Calculations on Cr_Mg in rock-salt MgO (charge +1, spin 3/2, about Oh symmetry, nucleus: Mg with 6 O at 2.08 to 2.12 Å, 2.99 Å from the atom with the most spin, mean of 12 alike) with r²SCAN on HSE06 geometries (remark: the isotropic part lacks core polarization) yield an A_iso(²⁵Mg) of -0.38 MHz and an axial component b of the ²⁵Mg hyperfine tensor (A∥ = A_iso + 2b) of -0.17 MHz.